Calculated properties

We ran PBEsol at r²SCAN's lattice on C on Si's site next to Mg on Si's site in 4H-SiC [P63mc] (4H polytype, charge +1, Cs symmetry, local vibrational mode: the 2nd highest of 4) (remark: the ground state's spin is unsure; may lie within the host's longitudinal optical band) and found that its harmonic frequency is 984 cm^-1.

When Ti(CH3CH(CH2)O)(CH3CH(CH3)O)3 adsorbed on Si/Ti-terminated Ti5Si3(0001) is calculated with optB88-vdW//rev-vdW-DF2 (remark: the same calculation in rev-vdW-DF2 missed its lab check; the program warned about an electronic state), the ΔE_form (ref. Ti(s), CH₄(g), H₂O(g), H₂(g)) is -0.04 eV.

We ran PBE0-D3(BJ) on r²SCAN+rVV10 geometries on the reaction C=C + NH3 → C(NH2)-CH of one molecule with one C=C bond in C₉₆H₅₄ model of a-C:H at 36 at% H (at one 1.36 Å bond picked for a low transition state, with the attacked C bonded to 3 C, and the double bond's other C to 3 C at angles of 117° and 124° to the bond) (remark: barely checked against measurements; the glass is a bond-switching model; probably about 0.2 eV too low, to judge by coupled cluster on molecules) and found that its transition-state energy relative to the gas-phase molecule and pristine glass is 1.71 eV and its activation energy E_a from the lowest-energy pre-reaction state at the bond is 1.14 eV.

When an O atom (bonded to H and C, and to Ti of the surface; donating an H bond to F) of intact adsorbed MeOH on fluorinated anatase TiO2(101), with 5.2 terminal F and 5.2 bridging F per nm² (coverage 0.86 per nm²) is calculated with r²SCAN ΔSCF on r²SCAN+rVV10 geometries (remark: not checked against measurements), the O 1s XPS chemical shift referenced to gaseous methanol (O bonded to H and C) is 0.79 eV, the initial-state part of the O 1s shift (relative to O bonded to H and C in gaseous MeOH) is 3.08 eV and the final-state (screening) part of the O 1s shift (relative to O bonded to H and C in gaseous MeOH) is -2.29 eV.

When *HfH(NH) → *Hf(NH) + *H on the Hf/N-terminated HfN(100) facet is calculated with harmonic transition-state theory on rev-vdW-DF2 (remark: this method missed its lab check on barriers), the log10(k_f/s⁻¹) at 200 °C is 2.8, the log10(k_f/s⁻¹) at 300 °C is 4.7, the log10(k_f/s⁻¹) at 400 °C is 6.0 and the log₁₀(k_−1/s⁻¹), reverse step, per site with θ = 1 for each reacting adsorbate, T = 300 °C is 10.7.

When Sn(C)-Hᵢ in diamond (carbon) (spin state with total moment 1 μB for defect charge 0 and 0 μB for defect charge -1) is calculated with r2SCAN (remark: the pair isn't bound at some charges; this method missed its lab check), the (0/-) level relative to the valence band maximum is 3.24 eV and the (0/-) level's depth below the conduction band minimum is 1.12 eV.

When La on Al's site next to a vacancy of O in alpha-Al2O3 [R-3c] (net spin 1 μB at charge +1 and 0 μB at charge 0) is calculated with r2SCAN (remark: this method missed its lab check), the (+/0) level relative to the valence band maximum is 4.01 eV and the (+/0) level's depth below the conduction band minimum is 3.14 eV.

We ran transition-state theory on rev-vdW-DF2//r²SCAN+rVV10 on the ligand transfer F* + Zn(CH3)2 → CH3* + ZnF(CH3), which hands CH3 to a top La atom (originally bonded to 9 F) on LaF₃ surface with (0001) orientation (in-plane supercell area: 1.33 nm2) (remark: r2SCAN+rVV10 missed its lab check on barriers; a lower path may exist; the products lie above the transition state) and found that its common logarithm of the reaction frequency per free site in s⁻¹ at 150 °C, gas supplied at 1 Torr is -15.6, its common logarithm of the reaction frequency per free site in s⁻¹ at 250 °C, gas supplied at 1 Torr is -12.3, its common logarithm of the reaction frequency per free site in s⁻¹ at 350 °C, gas supplied at 1 Torr is -10.0, its log10(k/s⁻¹) from the adsorbed state at 150 °C is -8.5, its log10(k/s⁻¹) from the adsorbed state at 250 °C is -4.3 and its log10(k/s⁻¹) from the adsorbed state at 350 °C is -1.5.

When a ferroelectric Pca2_1 Hf₀.₅Zr₀.₅O₂(001) film sandwiched between Ti-terminated TiN(111) electrodes under short-circuit conditions (8 cation planes thick, ordered alloy, rock-salt TiN strained to fit the film, abrupt single-domain model, polarization counted from cubic fluorite, with 1/2 O removed and 1/2 F added for each outermost cation at its top interface, at the bottom electrode) is calculated with TASK on r²SCAN+rVV10 geometries (remark: the same calculation in r2SCAN+rVV10 missed its lab check; includes any change in the interface's bonding), the change in electron barrier height on polarisation reversal (pointing away from the electrode minus towards it) is 0.62 eV.

When the band of the Si-H stretch of SiH bonded to three Si (the higher in wavenumber of 2 such; one mode per cell) at the reacting site after the step SiH3CH3(g) → SiH3* + CH3* (at two bonded surface atoms (bare Si and bare Si)) on otherwise hydrogen-covered silicon (110) face (slab model with a cell area of 1.3 nm²) is calculated with PBEsol (remark: the product may have lower forms), the harmonic vibrational frequency is 2101 cm^-1.

When a bilayer of GaSe-type Ga2SSe (Se-Ga-Ga-S from the bottom) on ZrS2 sliding from AbC AccA to AbC BaaB stacking (sites lettered from the bottom, anions in capitals, strained to a common lattice) is calculated with LDA (remark: not checked against measurements), the theoretical interfacial shear strength for sliding out of AbC AccA stacking is 439 MPa.

We ran LAK on r²SCAN geometries on a Ga atom (bonded to 4 O; 3.35 Å from the defect) (the higher in coupling of 2 such) at interstitial H (charge -1; as H on metal; nearest metals Ga at 1.8 Å, In at 1.9 Å, Ga at 3.1 Å, Ga at 3.3 Å and Ga at 3.3 Å) in amorphous 1:3:2 indium-gallium-zinc oxide (remark: such values missed their lab check; a learned potential made the glass; usually not the lowest form at this charge; includes a lasting rearrangement of the glass) and found that its C_Q (e²qQ/h) of ⁷¹Ga is 13.9 MHz.

When the gas-phase ligand exchange MoCp2Cl2 + AlCl3 → MoCpCl3 + AlCpCl2 is calculated with PW6B95-D3(BJ)//ωB97X-D3(BJ) (remark: not checked against measurements; one step's saddle wasn't found in DFT), the TS enthalpy at 298 K vs. separated reactants (triplet path, step 1 of 2) is 56.8 kJ mol⁻¹.

We ran a mean-field microkinetic model on optB88-vdW//rev-vdW-DF2 (worse than guessing on published processes) on thermal ALD of NiAl on Al/Ni-terminated NiAl(110) from Ni(tmeda)Cl2, then Al(CH3CH(CH2)CH3)3 (doses: 10 Pa for 2 s then 100 Pa for 10 s, with 5 s purges, tmeda: tetramethylethylenediamine) (remark: this model missed its lab check; the model has no sink for the precursor's carbon, so any that stays limits growth; the cycles deposit an excess of the co-reactant's metal, with solid AlN favoured; the co-reactant alone keeps depositing its own metal; not yet steady) and found that its net number of Al atoms deposited per unit area per cycle at 300 °C is 11 atoms/nm² and its net number of Ni atoms deposited per unit area per cycle at 300 °C is 0.042 atoms/nm².

We ran HSE06 on Li on Ga's site next to Mg on Ga's site in wurtzite GaN [P63mc] (net spin 1 μB at charge -2 and 0 μB at charge -3) (remark: the pair isn't bound at some charges; such barriers missed their lab check, and real ones can be far lower) and found that its classical electron-capture energy barrier from the crossing of the configuration-coordinate curves, initial charge -2 is 0.06 eV, its activation barrier for capture of an electron at charge -2, Marcus model is 0.09 eV and its Marcus activation energy for hole capture by the defect in charge state -3 is 0.53 eV.

We ran PBEsol on HSE06 geometries on Rh(Ti) in tetragonal strontium titanium trioxide (charge +1, spin 1, about C1 symmetry, nucleus: Sr with 12 O at 2.66 to 2.86 Å, 3.38 Å from the atom with the most spin) (remark: some of the distortion may be the host's own) and found that its C_Q(⁸⁷Sr) is 6.68 MHz and its spin density integrated over the atom's Voronoi cell is 0.004 electrons.

When Cd(Sn) in rutile tin(IV) oxide (charge +1, spin 3/2, about C1 symmetry, nucleus: Cd with 6 O at 2.11 to 2.31 Å, part of the defect, 2.3 Å from the atom with the most spin) is calculated with DD-PBE0 on HSE06 geometries, the spin density integrated over the atom's Voronoi cell is 0.147 electrons.

We ran r²SCAN+rVV10 on the reaction Si-O + H2S → Si-SH + H-O of one molecule with one Si-O bond in P-doped silica glass (PSG, atomic P/Si = 1/8, Si₃₂P₄O₇₄ supercell) (scission of one 1.63 Å bond chosen for its low-energy product, with 4 O around the attacked silicon and 2 Si subtending 137° at the leaving oxygen) (remark: not checked against measurements; the glass is a bond-switching model) and found that its energy of the unreacted molecule adjacent to the bond vs. the isolated molecule and guest-free glass is -0.46 eV.

When F(O)-Ge(La) in A-type lanthanum sesquioxide (charge +1, spin 1/2, on the O site with 6 La at a mean 2.73 Å, about Cs symmetry, nucleus: Ge with 4 O at 1.88 to 1.93 Å, part of the defect and with the most spin) is calculated with HSE06 (remark: this charge is never the stable one; the isotropic part lacks core polarization), the smallest-magnitude principal value of the ⁷³Ge hyperfine tensor is -679 MHz, the principal HFCC A(⁷³Ge), intermediate in magnitude is -679 MHz and the germanium-73 hyperfine interaction along the principal axis of strongest coupling is -717 MHz.

When Si(Hf)-W(Hf) in HfZrO₄ (hafnium zirconate) [Pc] (polar orthorhombic phase, Hf and Zr in alternate (001) planes, charge -1, spin 3/2, about C1 symmetry, nucleus: Hf with 7 O at 2.04 to 2.31 Å, 3.44 Å from the atom with the most spin) is calculated with DD-PBE0 on HSE06 geometries (remark: hardly checked against measurements for such a metal; the isotropic part lacks core polarization), the Hf-177 isotropic HFCC is 5.09 MHz and the ¹⁷⁷Hf anisotropic hyperfine parameter b (A∥ = a + 2b) is 0.21 MHz.

When Ga(Ge)-In(Ge) in Ge (germanium) (spin state with total moment 1 μB for defect charge -1 and 0 μB for defect charge -2) is calculated with HISS (remark: the pair isn't bound at some charges; from an extrapolated curve; such barriers missed their lab check, and real ones can be far lower), the classical hole capture barrier at charge -2 from the configuration coordinate diagram is 0.32 eV.

When an O atom (bonded to 1 In and 3 Zn; 3.43 Å from the defect) at two interstitial H from a split H2 (charge 0; as one H on metal and a hydroxyl; the metals nearest to either H are Zn at 1.7 Å, Zn at 1.8 Å, Ga at 2.3 Å, Zn at 2.5 Å and In at 2.7 Å) in amorphous 1:3:6 indium-gallium-zinc oxide is calculated with HSE06 on r²SCAN geometries (remark: such values missed their lab check; a learned potential made the glass; the sign means little, as η is near 1), the C_Q(¹⁷O) is -1.79 MHz.

We ran harmonic transition-state theory on RPBE//rev-vdW-DF2 on the reaction CoCp(CO)2* → Co(cyclo[CCHCHCHCH])(CO)2* + H* on Co/Si-terminated CoSi(100) precovered with 2.6 N(CH3)2 per nm² (periodic surface cell of 1.56 square nanometres) (remark: may be too fast, as any rise to the separated fragments isn't counted) and found that its base-10 logarithm of the reaction probability per incident gas molecule at 300 °C, if not blocked by the layer is -11.8.

We ran r²SCAN on HSE06 geometries on Si on Hf's site next to interstitial O in HfO2 [Pca21] (charge +1, spin 1/2, about C1 symmetry, nucleus: Si with 6 O at 1.72 to 1.89 Å, part of the defect, 1.81 Å from the atom with the most spin) (remark: the electron may be partly the host's own) and found that its spin density integrated over the atom's Voronoi cell is -0.006 electrons.